Calculations on a freestanding sheet of niobium(IV) sulfide with DFT (LDA) yield a DOS within ~0.4 eV of EF of 0.528 states/eV per atom.

Calculations on neutral zirconium on the hafnium site in HfZr₂TaN₄ (P6̄m2, #187) (32-atom supercell) with DFT-PBEsol yield a DOS within ~0.4 eV of EF of 0.325 states/eV per atom.

Calculations on Ni substituting for V in HfV2H4 (I41/a) (25% Ni) with MN12-L yield a DOS within ~0.4 eV of EF of 0.423 states/eV per atom.

Calculations on the (110) surface of TaW2Mo (F-43m) (4.5 Å film) with DFT-PBEsol yield a specific surface energy of 3.2 J/m2.